We ran r2SCAN+U on Sr2ScCrO6 (space group C2/m) and found that its magnetic moment at the Cr site is 0.96 μ_B. When LaCoCuGa2 (space group P4/nmm) is calculated with r2SCAN, the size of the Co NMR quadrupolar coupling CQ is 14.6 MHz, the highest ν_NQR(Co) is 3.13 MHz, the main component Vzz of the EFG tensor at Cu is 1.90 ×10²¹ V/m², the asymmetry parameter η of the Cu EFG tensor is 0.00, the size of the Cu NMR quadrupolar coupling CQ is 10.1 MHz and the highest ν_NQR(Cu) is 5.06 MHz. When PrAu2Al2 (space group P4/nmm) is calculated with r2SCAN, the ρλ along the worst axis is 19.8 ×10⁻¹⁶ Ω m². When BaRh2AsP (space group Cmcm) is calculated with r2SCAN, the shear modulus of elasticity is 42.3 GPa, the modulus of elasticity is 109 GPa, the Poisson coefficient is 0.29, the crystal density is 7.21 g/cm^3, the bulk modulus is 84.3 GPa and the elastic anisotropy (universal index) is 0.78. We ran r2SCAN on NaSrVS4 (space group P21/m) and found that its dNN(V–S) is 2.11 Å, its dNN(Na–S) is 2.89 Å and its dNN(Sr–S) is 3.00 Å. We ran r2SCAN on CsGa2H3P2O10 (space group P21/c) and found that its electron DOS mass mde is 0.48 m_0, its conduction band effective density of states Nc at 300 K is 8.4e+18 per cm³, its energy of the next conduction band above the lowest one is 0.32 eV, its effective mass of holes is 5.3 m_0, its density-of-states mass md* for holes is 7.3 m_0 and its effective density of states at the valence band edge at 300 K is 4.9e+20 per cm³. When Rb2Y2NpSe6 (space group C2/m) is calculated with r2SCAN+rVV10 shifted to the HSE06 gap, the calculated blueshift of the absorption onset from the bandgap is 0.29 eV, the optical absorption edge at 10 μm⁻¹ (direct transitions only) is 3.17 eV, the direct absorption coefficient at 589 nm is 0.00 per μm and the photovoltaic efficiency limit of a 0.5 μm film from direct optical transitions is 7.1 %. We ran r2SCAN on CuMg30AlO32 (space group P4/mmm) and found that its main component Vzz of the EFG tensor at Cu is -1.46 ×10²¹ V/m², its asymmetry parameter η of the Cu EFG tensor is 0.00, its size of the Cu NMR quadrupolar coupling CQ is 7.74 MHz, its highest ν_NQR(Cu) is 3.87 MHz, its main component Vzz of the EFG tensor at Al is 0.58 ×10²¹ V/m² and its asymmetry parameter η of the Al EFG tensor is 0.00. When MgMnCu4Ga2 (space group P4/mmm) is calculated with r2SCAN, the imaginary part of the dielectric constant due to interband transitions at 0.5 eV is 56, the imaginary part of the dielectric constant due to interband transitions at 0.75 eV is 30, the imaginary part of the dielectric constant due to interband transitions at 1 eV is 19, the imaginary part of the dielectric constant due to interband transitions at 1.25 eV is 17, the imaginary part of the dielectric constant due to interband transitions at 1.5 eV is 13 and the imaginary part of the dielectric constant due to interband transitions at 2 eV is 15. We ran r2SCAN+rVV10 on KVPS5 (space group C2/m) and found that its magnetization is 0.062 T. When Co4Ta2O9 (space group P-3c1) is calculated with HSE06, the calculated E_gap is 3.91 eV. We ran r2SCAN on La4Sn2Sb (space group I-42d) and found that its shear modulus of elasticity is 27.2 GPa, its modulus of elasticity is 69.3 GPa, its Poisson coefficient is 0.28, its crystal density is 6.44 g/cm^3, its bulk modulus is 51.4 GPa and its elastic anisotropy (universal index) is 0.21.